{"compound": "zinc-blende GaAs", "system": "(Hᵢ–O_As) defect complex, +1 charge state, S = 1/2, symmetry close to Cs", "method": "r²SCAN on HSE06 geometries", "remark": "this charge is never the stable one", "net spin on all the As atoms [electrons]": 0.26, "net spin on all the Ga atoms [electrons]": 0.46, "net spin on all the H atoms [electrons]": 0.22, "net spin on all the O atoms [electrons]": 0.06}